1. film of HfO2 on SiO2-covered Si(001), added P atom (bonded to 1 O at 1.63 Å and 2 Si at 2.31 Å; 0.4 Å into the Si from the Si/SiO2 interface at the channel's lower face) at a Si dangling bond (backed by two Si and one O) with P in place of the Si (charge 0; 0.4 Å into the Si from the Si/SiO2 interface at the channel's lower face) in a stack: HSE06 ΔSCF (remark: atoms' shifts narrowly missed their lab check; one small model of the interface) P 2p3/2 peak position in binding energy (zero at the Si VBM, one-point experimental calibration) 129.60 eV
2. (110)Si/SiO2 structure, added P atom (bonded to 2 O at 1.61 to 1.62 Å and 1 Si at 2.34 Å; 1.5 Å into the amorphous SiO2 from the interface) at a Si dangling bond (backed by two O and one Si) with P in place of the Si (charge 0; 1.5 Å into the amorphous SiO2 from the interface) in a stack: PBEsol ΔSCF on HSE06 geometries (remark: atoms' shifts narrowly missed their lab check; one small model of the interface) P 2p3/2 peak position in binding energy (zero at the Si VBM, one-point experimental calibration) 131.19 eV